Simulation summary

ThCr2Si2-type SrPd2Sb2 (I4/mmm) / r2SCAN / average volume per atom 23.8 Å³ per atom
β-magnesium molybdate / r2SCAN / energy to create one oxygen vacancy on a crystal facet 5.24 eV
Ag2TeO3 (silver tellurite) (P2_1/c), (100)-oriented surface / band alignment (HSE06, as a correction to r2SCAN+rVV10) / lowest energy barrier for charge injection from rutile-phase TiO2 with the HSE06 hybrid functional -2.42 eV / VBO relative to rutile TiO2 (HSE06, positive for a VBM below that of the rutile) -2.42 eV / HSE06 conduction band offset at the most stable surface relative to rutile TiO2 2.24 eV
(10-2) Y4C7 surface (P2_1/c) / r2SCAN / r2SCAN E_ads(H2, molecular) -0.16 eV
Ti2GeO6 (P-31m) / r2SCAN+U+rVV10 / average volume per atom 9.7 Å³ per atom
In2SnSe4 (Pnma) / HSE06 / calculated direct band gap 1.32 eV
Na2ZnSe2 (Ibam) / r2SCAN+rVV10 / lowest formation energy of an AB + BA antisite defect pair 1.54 eV
SnTe (tin telluride) (Pnma) / rev-vdW-DF2 / calculated bandgap 0.00 eV; vs lab value: SnTe (Fm-3m): band gap = 0.18 eV
luzonite Ga3AlAs4 (P-43m) / HSE06 / net magnetic moment μ 0.00 μB/atom
(110) Co16SnSi15 surface (Fm-3m) / r2SCAN / surface energy σ 0.89 J/m^2
BaSrCaPd3O6 (Fmmm), spin polarization neglected / r2SCAN / average volume per atom 15.0 Å³ per atom
(210) zirconium nickel tin half-Heusler surface, spin polarization neglected / r2SCAN (remark: may be polar) / surface energy σ 2.12 J/m^2
CaCo2B2 (I4/mmm) / r2SCAN / net magnetic moment μ 0.00 μB/atom
(010) BaGaBi2 surface (C2/c) / r2SCAN+rVV10 / vacuum work function 3.41 eV
Ba3LaV3O12 (Cm) / r2SCAN+rVV10 / formation energy per atom -3.19 eV/atom
Tc3Ni7 (C2/m) / r2SCAN / shear modulus 100 GPa / Young's modulus E 261 GPa
PtCu5Al2 (Pbam) / r2SCAN / calculated bandgap 0.00 eV
In18TiMo2O36 (P1) / r2SCAN (remark: the magnetic order is undecided) / net magnetic moment μ 0.04 μB/atom
NiAs-type CuSn (P63/mmc) / r2SCAN+rVV10 (remark: with most of the surface rearranged) / elongation of the Wulff polyhedron 1.15 / particle flatness (Wulff model) 1 / mean specific surface energy of the Wulff polyhedron 1.00 J/m^2 / energy of formation of a 5 nm nanocrystal 0.129 eV/atom / Wulff shape sphericity Ψ 0.95
Cs6SBr4 (R-3c) / HSE06 / calculated bandgap 2.97 eV
SO3 (sulfur trioxide) (P2_1/c) / r2SCAN+rVV10 / density ρ 2.62 g/cm^3 / E_compound − E_competing phases -205 meV/atom / cohesive energy per atom 4.07 eV/atom; vs lab value: density = 2.42 g/cm³ (asbestos-like form); SO3 (phase not stated): cohesive energy = 1480.8 kJ/mol (298 K)
MnCo4Ga3 (Pmmm) / r2SCAN / density ρ 8.83 g/cm^3 / E_compound − E_competing phases 8 meV/atom / cohesive energy per atom 4.04 eV/atom / total DOS at the Fermi energy 0.35 per eV per atom
Zr2AuSb3 (P-4m2) / r2SCAN+rVV10 / net magnetic moment μ 0.00 μB/atom
Ba4Mn3O10 (Cmce) / HSE06 / calculated direct band gap 3.70 eV
(001) Sc3InS surface (Pnma) / r2SCAN+rVV10 / surface energy σ 1.45 J/m^2
Sr3Ga8Sn(SeO3)16 (P1) / HSE06 / calculated energy gap including spin-orbit interaction 5.04 eV / density ρ 4.64 g/cm^3 / E_compound − E_competing phases 21 meV/atom
Mg16Cd7GeTe8Se16 (Pm) / HSEsol / calculated energy gap including spin-orbit interaction 1.79 eV / density ρ 4.27 g/cm^3 / E_compound − E_competing phases 77 meV/atom
CsCrO3Cl (cesium chlorochromate) (P2_1/c) / HSE06 / calculated bandgap 4.39 eV
ScZr2Sb (P4_2/mmc) / r2SCAN+rVV10 / formation energy per atom -0.50 eV/atom
(211) Co3CdN surface (Pm-3m) / r2SCAN / surface energy σ 1.68 J/m^2
Sm2(CN2)3 (C2/m) / r2SCAN / average volume per atom 13.6 Å³ per atom
Tb4Se5 (I4/m) / r2SCAN+rVV10 (remark: 4f moments left out) / net magnetic moment μ 0.00 μB/atom